At the HSE level, a vacant Bi site (Va_Bi) in Bi1 Rh1 S1 in P2_13 shows a transition level ε(2+/1+) measured from the VBM of 0.03 eV, a transition level ε(2+/1+) measured down from the CBM of 0.91 eV, a transition level ε(1+/0) measured from the VBM of 0.34 eV and a transition level ε(1+/0) measured down from the CBM of 0.60 eV.